Simulation summary

| Crystal | Case | Functional | Remark | Result |
|---|---|---|---|---|
| ferroelectric Pca2_1 Hf0.5Zr0.5O2(001) film sandwiched between Mo(110) electrodes under short-circuit conditions | 8 cation planes thick, ordered alloy, bcc Mo strained to fit the film, abrupt single-domain model, polarization counted from cubic fluorite, with 1/2 O added and 1/2 H added for each outermost cation at its top interface, polarized toward the top interface, at the interface that the polarization points away from | r²SCAN+rVV10 | not checked against measurements | areal density of contacts from the film's O to the electrode's Mo 18.9 per nm²; shortest length of contacts from the film's O to the electrode's Mo 2.07 Å; mean length of contacts from the film's O to the electrode's Mo 2.19 Å; areal density of contacts from the film's Zr to the electrode's Mo 13.9 per nm²; shortest length of contacts from the film's Zr to the electrode's Mo 2.94 Å; mean length of contacts from the film's Zr to the electrode's Mo 3.40 Å |
| short-circuited Mo(110)/HfO2(001)/Mo(110) capacitor with a monoclinic (P21/c) film | 8 cation planes thick, clamped to the polar phase's lattice, twofold axis a along the polar phase's long axis, bcc Mo strained to fit the film, abrupt single-domain model, at the narrower of its two interfaces | r²SCAN+rVV10 | not checked against measurements | areal density of contacts from the film's O to the electrode's Mo 12.7 per nm²; shortest length of contacts from the film's O to the electrode's Mo 2.09 Å; mean length of contacts from the film's O to the electrode's Mo 2.22 Å; areal density of contacts from the film's Hf to the electrode's Mo 25.5 per nm²; shortest length of contacts from the film's Hf to the electrode's Mo 2.81 Å; mean length of contacts from the film's Hf to the electrode's Mo 3.36 Å |
| a shorted capacitor of polar (Pca21) HfO2 (111) between Mo-ended MoN(0001) electrodes | 6 cation planes thick, NiAs-type MoN strained to fit the film, abrupt single-domain model, polarization counted from cubic fluorite, at the interface that the polarization points toward | r²SCAN+rVV10 | not checked against measurements; the electrode is strained by up to 5.9% | areal density of contacts from the film's O to the electrode's Mo 15.6 per nm²; shortest length of contacts from the film's O to the electrode's Mo 2.16 Å; mean length of contacts from the film's O to the electrode's Mo 2.28 Å; areal density of contacts from the film's Hf to the electrode's Mo 35.7 per nm²; shortest length of contacts from the film's Hf to the electrode's Mo 2.83 Å; mean length of contacts from the film's Hf to the electrode's Mo 3.39 Å |
| ferroelectric Pca2_1 ZrO2(001) film sandwiched between Mo(110) electrodes under short-circuit conditions | 8 cation planes thick, bcc Mo strained to fit the film, abrupt single-domain model, polarization counted from cubic fluorite, at the interface that the polarization points toward | r²SCAN+rVV10 | not checked against measurements; the film reconstructed here | areal density of contacts from the film's O to the electrode's Mo 12.5 per nm²; shortest length of contacts from the film's O to the electrode's Mo 2.09 Å; mean length of contacts from the film's O to the electrode's Mo 2.19 Å; areal density of contacts from the film's Zr to the electrode's Mo 27.5 per nm²; shortest length of contacts from the film's Zr to the electrode's Mo 2.79 Å; mean length of contacts from the film's Zr to the electrode's Mo 3.22 Å |
| short-circuited SrMoO3/PbZr0.5Ti0.5O3/SrMoO3 (001) capacitor with a tetragonal P4mm film and MoO2-terminated electrodes | 17 cation planes thick, ending in PbO, ordered alloy, cubic perovskite SrMoO3 strained to fit the film, abrupt single-domain model, at the interface that the polarization points away from | r²SCAN+rVV10 | not checked against measurements | areal density of contacts from the film's O to the electrode's Mo 6.3 per nm²; shortest length of contacts from the film's O to the electrode's Mo 1.87 Å; mean length of contacts from the film's O to the electrode's Mo 1.90 Å |
| MFM capacitor at V = 0 (film: Pca21 Hf0.5Zr0.5O2 (111), both electrodes: MoN (0001) with Mo termination) | 6 cation planes thick, ordered alloy, NiAs-type MoN strained to fit the film, abrupt single-domain model, polarization counted from cubic fluorite, at the interface that the polarization points toward | r²SCAN+rVV10 | not checked against measurements; the electrode is strained by up to 5.4% | areal density of contacts from the film's O to the electrode's Mo 17.7 per nm²; shortest length of contacts from the film's O to the electrode's Mo 2.16 Å; mean length of contacts from the film's O to the electrode's Mo 2.29 Å; areal density of contacts from the film's Zr to the electrode's Mo 19.9 per nm²; shortest length of contacts from the film's Zr to the electrode's Mo 2.78 Å; mean length of contacts from the film's Zr to the electrode's Mo 3.40 Å |